First-principles data

Ru on a Cu site at the Σ5 (310)[001] symmetric tilt grain boundary of θ-phase CuAl₂, site of lowest segregation energy, one solute atom per 0.91 nm² by DFT-r2SCAN => nearest Al neighbour distance from the Ru solute 2.39 Å, nearest Cu neighbour distance from the Ru solute 2.44 Å, Q_Bader(Ru solute) -4.23 e, Voronoi volume VV of solute Ru 12.1 Å3
Ru substituting for Sc at the Σ5 (310)[001] symmetric tilt grain boundary in L12 Al3Sc, most stable site, one solute atom per 1.06 nm² by DFT-r2SCAN => nearest Al neighbour distance from the Ru solute 2.41 Å, nearest Sc neighbour distance from the Ru solute 2.63 Å, Q_Bader(Ru solute) -5.16 e, Voronoi volume VV of solute Ru 12.9 Å3